Calculations on Sr2Ni3Al9 (C2/c) with r²SCAN yield a formation energy of -0.40 eV atom⁻¹.
With r2SCAN+rVV10, we obtain for Y$_4$SiI$_5$ (C2/m) a formation energy of -1.38 eV atom⁻¹.
Calculations on Ti$_2$PdPt$_5$ (Pbam) with r²SCAN yield a formation energy of -0.89 eV atom⁻¹.
Calculations on FeSb$_2$O$_3$Br$_2$ (P$\bar{1}$) with r2SCAN+U+rVV10 yield a formation energy of -1.29 eV atom⁻¹.
Calculations on ZrPd2Al3 (P6/mmm) with r²SCAN yield a formation energy of -0.77 eV atom⁻¹.
Calculations on C$_{12}$H$_{12}$B$_2$F$_4$N$_4$O (P2$_1$) with r2SCAN+rVV10 yield a formation energy of -0.61 eV atom⁻¹.
With r2SCAN+rVV10, we obtain for La$_6$AlTe$_5$ (C2/m) a formation energy of -1.61 eV atom⁻¹.
Calculations on K2Zr3OF12 (R-3m) with r²SCAN yield a formation energy of -3.89 eV atom⁻¹.